Simulation summary

tetragonal perovskite SrZrO3; vdW-DF; ΔE (vs. Cmcm phase) 3.43 meV atom⁻¹
rhombohedral perovskite LaAlO3; MACE-MPA-0+D3(BJ) (machine-learned potential); ΔE (vs. Cmcm phase) -66.62 meV atom⁻¹
BaCuO2 (#51); r²SCAN+rVV10 (remark: doubtful: it includes the strain energy of another functional's geometry); ΔE (vs. Cmcm phase) 74.05 meV atom⁻¹
rock-salt AgCl; PET-OMat-S (machine-learned potential); ΔE (vs. Cmcm phase) -36.41 meV atom⁻¹
wurtzite HgS; PET-OMAD-S (machine-learned potential) (remark: doubtful: it includes the strain energy of another functional's geometry); ΔE (vs. Cmcm phase) -206.5 meV atom⁻¹
orthorhombic GeS (#62); LDA (VWN) (remark: doubtful: it includes the strain energy of another functional's geometry); ΔE (vs. Cmcm phase) -31.23 meV atom⁻¹
HfSi2 (P6/mmm); MACE-MPA-0 (machine-learned potential); ΔE (vs. Cmcm phase) 430.0 meV atom⁻¹
AuO2 (#136); r2SCAN (remark: doubtful: it includes the strain energy of another functional's geometry); ΔE (vs. Cmcm phase) -142.0 meV atom⁻¹